Simulation summary

| formula | symmetry | theory | transverse speed of sound in a polycrystal [km/s] | elastic Debye temperature [K] |
|---|---|---|---|---|
| Fr3YLu2S6 | C2/m | r2SCAN meta-GGA | 2.151 | 231.1 |